Computed values

La2Ag2Al (Immm) | BEEF-vdW | DOS near EF (about ±0.2 eV): 1.007 states/eV per atom
Pt2CuAs (Fm-3m) | DFT (LDA) | DOS near EF (about ±0.2 eV): 0.637 states/eV per atom | average Fermi velocity: 5.105 10⁵ m/s
CrB-type nickel monoboride | DFT (LDA) | DOS near EF (about ±0.2 eV): 0.276 states/eV per atom | average Fermi velocity: 4.575 10⁵ m/s
CaScAu2Ga2 (P-3m1) | BEEF-vdW | DOS near EF (about ±0.2 eV): 0.437 states/eV per atom